First-principles data

| formula | symmetry | case | theory | remark | result |
|---|---|---|---|---|---|
| trigonal ordered AlP0.5Sb0.5 | P3m1 | (0001) plane strained biaxially by +1% | DFT (PBEsol) | - | strain energy per atom 2.128 meV/atom; avg. in-plane stress (+ = tension) 1.386 GPa |
| triclinic ZnIn2S2Se2 | P1 | - | r2SCAN meta-GGA | - | atomic volume 25.8 A^3/atom |
| orthorhombic TiPd martensite | - | - | HISS | - | minimum optical phonon frequency ω_min at the Γ point (imaginary modes negative) 78.80 cm⁻¹ |
| monoclinic AgPt5 | C2/m | - | DFT (PBEsol) | - | bulk modulus 254 GPa |
| tetragonal SrMg3La2 | P4/mmm | - | MACE-MPA-0 (machine-learned potential) | - | E_form -0.09 eV per atom |
| In5GaAs2Sb4 | C2 | +3% biaxial strain in the (001) plane | SOGGA | without LO-TO splitting | ω_max(Γ) 209 cm⁻¹ |
| tetragonal Zn4As2IBr | I-4 | (100) plane strained biaxially by +0.8% | DFT (PBEsol) | doubtful | static k value 14.6 |
| orthorhombic HfZn5 | Cmmm | - | r2SCAN meta-GGA | - | atomic volume 15.4 A^3/atom |